Calculated properties

1. monoclinic hafnium(IV) oxide [P21/c, monoclinic], Mo_i, M_tot = 2 μ_B at q = +2, M_tot = 1 μ_B at q = +1, metastable state at q = +1: HSE06 + one-dimensional multiphonon theory (remark: other routes probably dominate; depends on where the coupling is taken; such values missed their lab check badly, and real capture can be far faster) direct nonradiative multiphonon electron capture cross section at room temperature, initial charge state +2 2.8e-21 cm², direct nonradiative multiphonon electron capture cross section at T = 150 K, initial charge state +2 9.8e-22 cm², direct nonradiative multiphonon electron capture cross section at T = 450 K, initial charge state +2 1.1e-20 cm², direct multiphonon electron capture coefficient at room temperature for the defect in charge state +2 2.7e-14 cm³/s, thermal activation energy of σn near 300 K, electron capture at q = +2 0.07 eV
2. wurtzite gallium mononitride, V_Ga, spin magnetic moments of 1 and 0 μB in charge states -2 and -3, respectively: r2SCAN + one-dimensional multiphonon theory with HSE06 coupling (remark: such values missed their lab check badly, and real capture can be far faster) direct nonradiative multiphonon electron capture cross section at room temperature, initial charge state -2 4.3e-20 cm²